First-principles data

PBEsol+D3(BJ) run on MgCd3Te4 (I-42m, no. 121), -1.5% isotropic strain within the (110) plane finished: computed band gap Eg = 1.08 eV